Calculated properties

crystal  symmetry  theory  bulk modulus B [GPa]  expt.
NaFe2AsO12S2  P-1, No. 2  r2SCAN+rVV10  49  -
AcB3O6  C2/c, No. 15  DFT-r2SCAN  122  -
RhNiAs  P4/nmm, No. 129  DFT-r2SCAN  207  -
Ni3Fe2Ca  P6/mmm, No. 191  DFT-r2SCAN  129  -
Cu5CdSi8O24H4  P-1, No. 2  r2SCAN+U+rVV10  76  -
La6O10  C2/m, No. 12  DFT-r2SCAN  105  -
Sc2SiTe  Cmcm  DFT-r2SCAN  49  -
ZnCs2Te2  P4_2/mcm, No. 132  DFT-PBEsol  14  -
PtBaGe  P2_13, No. 198  DFT-r2SCAN  73  -
DyNaTe2  R-3m, No. 166  r2SCAN+rVV10  35  -
GaZnPS  Pmn2_1, No. 31  DFT-r2SCAN  81  -
Na3Ga2(PO4)3  Ia-3d  DFT-r2SCAN  133  -
GaPd7As2  I4/mmm, No. 139  DFT-r2SCAN  160  -
ReCaTlO5  Cmcm, No. 63  DFT-r2SCAN  26  -
Mg3Pt  Pm-3m  DFT-r2SCAN  80  -
GaNi2NaO6  Pmm2, No. 25  r2SCAN+U+rVV10  68  -
ScY3O6  Ibca, No. 73  DFT-r2SCAN  156  -
forsterite (Mg2SiO4)  Pnma, No. 62  DFT-r2SCAN  132  bulk modulus = 129 GPa
Fe2Nb2GeSi  Pmc2_1, No. 26  DFT-r2SCAN  179  -
LiNiBi  F-43m  r2SCAN+rVV10  71  -
La4Cu4O4SeS3  P4mm  DFT-r2SCAN  88  -
Cu2Ni3Sc  P6_3mc, No. 186  DFT-r2SCAN  163  -
Hf3GaGd2N3  C2/m, No. 12  DFT-r2SCAN  161  -
Be2Y  P6/mmm, No. 191  DFT-r2SCAN  77  -
Cs2SH2Se  P4/m, No. 83  r2SCAN+rVV10  17  -
V4Mn3Ni3O16  C2, No. 5  r2SCAN+U  126  -
Mo8Sc3N16  P6_3/mmc, No. 194  DFT-r2SCAN  293  -
Mo2Tc2C3  P63/mmc  DFT-r2SCAN  359  -
Mg2SI2  P-3m1, No. 164  r2SCAN+rVV10  28  -
Mo2W4Y5O26  P-1, No. 2  r2SCAN+U  73  -
Ca8Rb2Si3As2  R-3m, No. 166  DFT-r2SCAN  27  -
Ti4Mg3N4  P-3m1, No. 164  DFT-r2SCAN  141  -